First-principles data

| formula | space group | method | remark | frequency of the lowest Γ-point optical mode (negative values denote imaginary frequencies) [cm^-1] |
|---|---|---|---|---|
| Bi2SbTe3 | P-3m1 | PET-OMat-S (machine-learned potential) | doubtful: it relaxed to a cell whose proportions differ from the given one's by over 8% | 55.68 |
| WSeTe | R3m | PBE+D3(BJ) | - | 140.3 |